DFT results

At the r2SCAN+D3(BJ) level, neutral H in an interstitial position (Hᵢ) in Br₆LaNaSr (P3) (supercell size: 27 atoms, reference: pure elements) shows a formation enthalpy of 2.25 eV. According to DFT-r2SCAN, a neutral Cu monovacancy (VCu) (6-fold site) in Cu₂P₃Zr₂ (P-1) (supercell size: 28 atoms, reference: pure elements) has a formation enthalpy of 0.30 eV.